First-principles data

We ran HSEsol on the (11-20) surface of Zn2SSe (space group R3m) (7.8 Å film) and found that its electron affinity χ is 3.31 eV.
When orthorhombic barium orthosilicate is calculated with PBEsol, the theoretical largest spacing between adjacent energy levels near the Fermi level is 4.810 eV and the theoretical energy gap between occupied and unoccupied states is 4.810 eV.
When Sn2SSe3 (space group Cm) is calculated with TPSS (remark: doubtful), the me* is 0.34 mₑ.
We ran PBE+D3(BJ) on the (110) surface of SnGe (space group F-43m) (6.5 Å film, hydrogen-capped) and found that its electron affinity χ is 3.70 eV.
We ran PBE on Sn substituting for Sb (next to 1 Al and 3 Ga) in GaAlPSb (space group R3m) (1 in 8) and found that its average DOS within approximately ±0.4 eV of the Fermi level is 0.084 states/eV per atom.
When cobalt nickel silicide (CoNiSi4) (space group C2/m) is calculated with PBE (remark: doubtful: it includes the strain energy of another functional's geometry), the E_form is -0.43 eV/atom.
When In4Sb3As (space group I-42m) is calculated with PBEsol (remark: doubtful: the cell and its end members may not have kept one structure), the alloy formation enthalpy from the I-4m2 parent compounds InSb and InAs is 5.163 meV/atom.
We ran RPBE+D3 on a 2D slab of antimony selenide (space group Pnma) (2 layers) and found that its theoretical direct gap Eg,dir is 0.965 eV. When bulk Sb2Se3 (Pnma) is measured, the smallest direct gap is 1.22 eV.
We ran AM05 on a (100)-oriented surface of stishovite (silica) (6.3 Å film) (remark: doubtful: it includes the strain energy of another functional's geometry) and found that its E_surf is 1.39 J/m^2. Measurements on SiO2 (amorphous) find a mean surface energy of 0.26 J/m² (296 K, total surface energy, anhydrous, heat of solution).
When a (111) slab of palladium (about 13 Å thick, with Pt for the outermost Pd) is calculated with PBEsol, the nearest-neighbor distance averaged over all atoms is 2.734 angstrom, the vertical distance between the top and bottom atoms is 11.24 angstrom and the nearest-neighbour distance from a substitution site to the rest of the slab is 2.772 angstrom.
We ran PBEsol on Bi_{Te} in a sheet of HfSTe (1 in 12) (remark: doubtful) and found that its vacuum work function is 4.76 eV.
We ran WC on molybdenum and found that its average DOS within approximately ±0.4 eV of the Fermi level is 0.644 states/eV per atom.